Simulation summary

We ran DFT-PBE on CaMg2P2O8 (R3m) (remark: doubtful: the cell and its end members may not have kept one structure) and found that its alloy formation enthalpy from the R-3m parent compounds Ca3P2O8 and Mg3P2O8 is 38.58 meV atom⁻¹.